Simulation summary

GGA-PBEsol run on monoclinic GaAl3PAs3 (space group Pm, #6), neutral V_As defect (next to 3 Al and 1 Ga), 32 atoms per supercell finished: mean outward relaxation of the nearest neighbours around the defect = -0.313 Å, maximum host-atom displacement = 0.387 Å
GGA-PBEsol run on monoclinic Ir3SnO8 (space group P2/m, #10), neutral Sn_Ir defect (site 2 of 2), 24 atoms per supercell finished: mean outward relaxation of the nearest neighbours around the defect = 0.070 Å, maximum host-atom displacement = 0.095 Å
GGA-PBE run on SiGe5N8 (space group Pm), neutral Ge vacancy (site 4 of 5), 42-atom cell finished: mean outward relaxation of the nearest neighbours around the defect = 0.007 Å, maximum host-atom displacement = 0.279 Å
GGA-PBEsol run on trigonal Al3PAs2 (space group P3m1, #156), neutral P_Al defect (next to 3 As and 1 P), 24-atom supercell under +1.2% (0001) biaxial strain ({111} of the parent cubic lattice) finished: mean outward relaxation of the nearest neighbours around the defect = 0.007 Å, maximum host-atom displacement = 0.092 Å
r2SCAN meta-GGA run on Ba4Zr3SnO12 (space group P4/mmm), neutral O vacancy (site 2 of 5), 40-atom cell finished: mean outward relaxation of the nearest neighbours around the defect = 0.012 Å, maximum host-atom displacement = 0.070 Å
r2SCAN meta-GGA run on Nb2AlC MAX phase, neutral V_Nb defect, 32 atoms per supercell finished: mean outward relaxation of the nearest neighbours around the defect = 0.005 Å, maximum host-atom displacement = 0.079 Å
GGA-PBEsol run on rhombohedral HfZr2TiN4 (space group R3m, #160), neutral V_Hf defect, 32 atoms per supercell finished: mean outward relaxation of the nearest neighbours around the defect = 0.089 Å, maximum host-atom displacement = 0.114 Å
GGA-PBE run on rhombohedral GeSi3 (space group R3m, #160), neutral V_Si defect (next to 4 Si), 28-atom supercell under +1.5% (0001) biaxial strain ({111} of the parent cubic lattice) finished: mean outward relaxation of the nearest neighbours around the defect = -0.592 Å, maximum host-atom displacement = 2.244 Å
GGA-PBEsol run on trigonal HfMoCN (space group P3, #143), neutral Mo_Hf defect (3-fold site), 36 atoms per supercell finished: mean outward relaxation of the nearest neighbours around the defect = -0.102 Å, maximum host-atom displacement = 0.106 Å
GGA-PBEsol run on In2PAs (space group I-42d), neutral P-on-In antisite, 32-atom cell finished: mean outward relaxation of the nearest neighbours around the defect = -0.154 Å, maximum host-atom displacement = 0.197 Å
DFT-LDA run on trigonal SnGe2SeTe2 (space group P3m1, #156), neutral Se_Ge defect (next to 6 Te), 24 atoms per supercell finished: mean outward relaxation of the nearest neighbours around the defect = 0.049 Å, maximum host-atom displacement = 0.182 Å
GGA-PBE run on Ge4Si (space group C2/m), neutral Ge vacancy (site 1 of 4), 30-atom cell finished: mean outward relaxation of the nearest neighbours around the defect = -0.295 Å, maximum host-atom displacement = 0.371 Å
GGA-PBE run on In2GaAlSb4 (space group Pm), neutral Al-on-Ga antisite, 32-atom cell finished: mean outward relaxation of the nearest neighbours around the defect = 0.000 Å, maximum host-atom displacement = 0.005 Å
PBE+D3(BJ) run on trigonal TiMoS3Te (space group P3m1, #156), neutral V_S defect (site 2 of 3), 24 atoms per supercell finished: mean outward relaxation of the nearest neighbours around the defect = 0.232 Å, maximum host-atom displacement = 0.768 Å
GGA-PBE run on Fe2CoNiB4 (space group Pm), neutral Fe-on-Ni antisite, 32-atom cell finished: mean outward relaxation of the nearest neighbours around the defect = -0.023 Å, maximum host-atom displacement = 0.048 Å
PBE+D3(BJ) run on monoclinic Sb4Se3Te3 (space group Pm, #6), neutral Se_Sb defect (next to 4 Se and 2 Te), 40 atoms per supercell finished: mean outward relaxation of the nearest neighbours around the defect = 0.039 Å, maximum host-atom displacement = 0.237 Å
r2SCAN meta-GGA run on rhombohedral Al2O3 (space group R3m, #160), neutral V_O defect (site 1 of 3), 35 atoms per supercell finished: mean outward relaxation of the nearest neighbours around the defect = -0.120 Å, maximum host-atom displacement = 0.120 Å
GGA-PBE run on hexagonal BaSrZn2Ge2 (space group P-6m2, #187), neutral V_Ba defect, 24 atoms per supercell finished: mean outward relaxation of the nearest neighbours around the defect = -0.017 Å, maximum host-atom displacement = 0.072 Å
GGA-PBE run on trigonal InGaAlN3 (space group P3m1, #156), neutral V_N defect (next to 3 Al and 1 In), 36 atoms per supercell finished: mean outward relaxation of the nearest neighbours around the defect = 0.047 Å, maximum host-atom displacement = 0.332 Å
GGA-PBE run on Si2CGe (space group Pmn21), neutral Ge-on-C antisite, 32-atom cell finished: mean outward relaxation of the nearest neighbours around the defect = 0.335 Å, maximum host-atom displacement = 0.356 Å
r2SCAN meta-GGA run on cubic TaC, neutral V_C defect, 32 atoms per supercell finished: mean outward relaxation of the nearest neighbours around the defect = 0.022 Å, maximum host-atom displacement = 0.022 Å
GGA-PBEsol run on rhombohedral Mg2GeSiO6 (space group R3, #146), neutral V_Ge defect, 40 atoms per supercell finished: mean outward relaxation of the nearest neighbours around the defect = 0.193 Å, maximum host-atom displacement = 0.333 Å
PBE+D3(BJ) run on trigonal SnPt2Se6 (space group P-3m1, #164), neutral Se_Sn defect, 36 atoms per supercell finished: mean outward relaxation of the nearest neighbours around the defect = -0.036 Å, maximum host-atom displacement = 0.038 Å
PBE+D3(BJ) run on trigonal WNbS3Te (space group P3m1, #156), neutral V_Te defect, 24 atoms per supercell finished: mean outward relaxation of the nearest neighbours around the defect = 0.000 Å, maximum host-atom displacement = 0.516 Å
PBE+D3(BJ) run on rhombohedral InGaS2 (space group R3m, #160), neutral Ga_In defect, 28 atoms per supercell finished: mean outward relaxation of the nearest neighbours around the defect = -0.148 Å, maximum host-atom displacement = 0.153 Å
GGA-PBE run on orthorhombic InAlAsSb (space group Pmm2, #25), neutral V_Al defect, 32 atoms per supercell finished: mean outward relaxation of the nearest neighbours around the defect = -0.289 Å, maximum host-atom displacement = 0.461 Å
GGA-PBEsol run on trigonal GaAl5P6 (space group P3m1, #156), neutral V_Al defect (site 3 of 5), 36 atoms per supercell finished: mean outward relaxation of the nearest neighbours around the defect = -0.169 Å, maximum host-atom displacement = 0.193 Å
r2SCAN meta-GGA run on hexagonal SrCuSb (space group P63/mmc, #194), neutral V_Sb defect, 24 atoms per supercell finished: mean outward relaxation of the nearest neighbours around the defect = 0.060 Å, maximum host-atom displacement = 0.060 Å
GGA-PBE run on AlCu (space group R-3m), neutral Al-on-Cu antisite, 32-atom cell finished: mean outward relaxation of the nearest neighbours around the defect = 0.025 Å, maximum host-atom displacement = 0.080 Å
PBE+D3(BJ) run on monoclinic Bi2Sb2S3Te3 (space group Cm, #8), neutral Te_Sb defect (site 1 of 2), 30 atoms per supercell finished: mean outward relaxation of the nearest neighbours around the defect = 0.032 Å, maximum host-atom displacement = 0.200 Å
PBE+D3(BJ) run on trigonal W2SSe3 (space group P3m1, #156), neutral V_W defect (next to 3 S and 3 Se), 24 atoms per supercell finished: mean outward relaxation of the nearest neighbours around the defect = -0.015 Å, maximum host-atom displacement = 0.119 Å
GGA-PBEsol run on monoclinic Ag3In2BiO6 (space group C2/m, #12), neutral V_Ag defect (site 2 of 2), 36 atoms per supercell finished: mean outward relaxation of the nearest neighbours around the defect = 0.077 Å, maximum host-atom displacement = 0.149 Å